Calculated properties

tetragonal AgBa2SbO6 (I4/m, tetragonal) was studied in HSE06 hybrid DFT, where its calculated band gap equals 1.81 eV.

tetragonal Ba2TiReO6 (P4/mmm, tetragonal) was studied in r2SCANh, where its largest atomic magnetic moment equals 1.26 Bohr magnetons, its net magnetization equals 0.00 T and its E(lowest non-FM order) − E(FM) equals -456 meV per magnetic atom.

Within r2SCAN meta-GGA, hexagonal Hf5Ge3 (P63/mcm, hexagonal) is found to have a crystallographic density Dx of 12.15 g cm⁻³, a decomposition energy (negative if stable) of 8 meV/atom, a crystal binding energy relative to isolated atoms of 6.17 eV per atom and a density of states at the Fermi energy of 0.37 per eV per atom.

Within HSE06 hybrid DFT, tetragonal Li2PbSiS4 (I-42m, tetragonal) is found to have a magnetization M of 0.00 μ_B/atom.

Within HSE06 hybrid DFT, cubic CsSnI3 is found to have a calculated minimum direct band gap of 0.66 eV.

orthorhombic IrO2H (Pnnm, orthorhombic) was studied in optB86b-vdW, where its E_f equals -0.78 eV per atom.

tetragonal ordered Hf0.5Ti0.5O2 (P-4m2, tetragonal) was studied in HSE06 hybrid DFT, where its magnetization M equals 0.00 μ_B/atom.

cubic Ba3WO6 (Fm-3m, cubic) was studied in DD-r2SCANH with spin-orbit coupling, where its excess of the smallest direct bandgap over the fundamental bandgap at the DD-r2SCANH level equals 0.04 eV.

Within a learned potential, which relaxed it where DFT didn't, NaReO3 (R-3c) is found to have a MLIP-relaxed volume of 11.12 Å³/atom, a MLIP formation energy of the MLIP-relaxed structure of -1.775 eV per atom and a ML-predicted energy above hull at the ML-relaxed geometry of 4 meV/atom.

Within r2SCAN+U, LaSc2UO6 (Pmc21) is found to have a calculated band gap of 1.37 eV.

Within r2SCAN+rVV10, NH4FeCl3 (Cm) is found to have an E_f of -0.86 eV per atom.

tetragonal BiOF (P4/mmm, tetragonal) was studied in DFT (PBE), where its crystallographic density Dx equals 8.29 g cm⁻³, its decomposition energy (negative if stable) equals 46 meV/atom and its crystal binding energy relative to isolated atoms equals 4.02 eV per atom. Measurements on BiOF (zavaritskite, P4/nmm) find a density of 9.21 g/cm³ (calculated from X-ray cell).

MnGaGe (P4/nmm) (double counting: fixed, kelvin: 600) was studied in PBEsol+DMFT at 600 K with a fixed double counting, where its minimum of the magnetic-ion character at the VBM and at the CBM (DMFT, 0 if gapless or if the gap is set by a wide band) equals 0.0 %.

Within rev-vdW-DF2, TlPO2F2 (P-1) is found to have an exfoliation energy normalised by in-plane area of 11.5 meV/Å².

monoclinic CsTlMo2F6 (C2, monoclinic) was studied in r2SCAN+U, where its crystallographic density Dx equals 5.55 g cm⁻³ and its decomposition energy (negative if stable) equals 206 meV/atom.

Within DFT (PBE), hexagonal CeRhIn (P-62m, hexagonal) is found to have a bulk modulus of 97 GPa.

Within r2SCAN+rVV10, Eu3SnTeI6 (R3m) is found to have a V/N of 39.9 Å³/atom.

Within HSEsol, orthorhombic Cs2SiAs2 (Ibam, orthorhombic) is found to have a calculated minimum direct band gap of 2.18 eV, a crystallographic density Dx of 4.25 g cm⁻³ and a decomposition energy (negative if stable) of -115 meV/atom.

alpha-ZrNBr was studied in G0W0 with the Bethe-Salpeter equation (from r2SCAN), where its calculated optical energy gap from BSE on top of G0W0 equals 2.82 eV, its lowest direct excitonic transition energy from G₀W₀ and the Bethe–Salpeter equation equals 2.82 eV and its calculated binding energy of the exciton associated with the optical gap equals 0.32 eV.

Within r2SCAN+rVV10, monoclinic Ge3O4F4 (Pm, monoclinic) is found to have a magnetization M of 0.00 μ_B/atom.

Within r2SCAN+rVV10, hexagonal ordered K2.5Na0.5P (P-6m2, hexagonal) is found to have a decomposition energy (negative if stable) of 16 meV/atom.

Within PBEsol+DMFT at 600 K with a fixed double counting, paramagnetic, tetragonal KNi2Te2 (I4/mmm, tetragonal) (double counting: fixed, kelvin: 600) is found to have a gap in the paramagnetic DMFT spectral function of 0.0 eV, a correlation-induced mass enhancement calculated with DMFT of 1.8, a Sommerfeld constant per formula unit calculated within DMFT of 24.3 mJ/(mol K²), a largest long-lived local moment along one axis in paramagnetic DMFT of 0.3 Bohr magnetons and a largest instantaneous local magnetic moment along one axis from DMFT of 1.02 Bohr magnetons.

hexagonal BaNi3As2 (P6/mmm, hexagonal) was studied in r2SCAN meta-GGA, where its V/N equals 17.1 Å³/atom.

Within r2SCAN meta-GGA, tetragonal LuB2C2 (P4/mbm, tetragonal) is found to have a bulk modulus of 193 GPa.

Within DD-r2SCANH with spin-orbit coupling, rhombohedral La2MgBe2O6 (R-3m, rhombohedral) is found to have a calculated band gap of 5.79 eV.

monoclinic RbAuSe2 (C2/m, monoclinic) was studied in HSE06 hybrid DFT, where its magnetization M equals 0.00 μ_B/atom.

Within r2SCAN+rVV10, rhombohedral CsTl2O2F3 (R-3m, rhombohedral) is found to have a crystallographic density Dx of 6.85 g cm⁻³, a decomposition energy (negative if stable) of 199 meV/atom and a crystal binding energy relative to isolated atoms of 3.38 eV per atom.

Within r2SCAN+rVV10, orthorhombic BaPt3ZnAl4 (Cmcm, orthorhombic) is found to have a crystallographic density Dx of 8.73 g cm⁻³, a decomposition energy (negative if stable) of 12 meV/atom, a crystal binding energy relative to isolated atoms of 5.03 eV per atom and a density of states at the Fermi energy of 0.38 per eV per atom.

monoclinic AuF2 (C2/m, monoclinic) was studied in HSE06 hybrid DFT, where its magnetization M equals 0.00 μ_B/atom.

Zr4TiRu6As6 (Im-3m) was studied in DFT (PBE), where its crystallographic density Dx equals 8.81 g cm⁻³, its crystal binding energy relative to isolated atoms equals 5.90 eV per atom and its density of states at the Fermi energy equals 1.19 per eV per atom.

tetragonal LiNiFe2O4 (I-4m2, tetragonal) was studied in r2SCAN meta-GGA (remark: the magnetic order is undecided), where its magnetization M equals 0.00 μ_B/atom.

cubic Li2MgSn (F-43m, cubic) was studied in DFT (PBE), where its crystallographic density Dx equals 3.31 g cm⁻³, its decomposition energy (negative if stable) equals -37 meV/atom, its crystal binding energy relative to isolated atoms equals 2.33 eV per atom and its density of states at the Fermi energy equals 0.10 per eV per atom.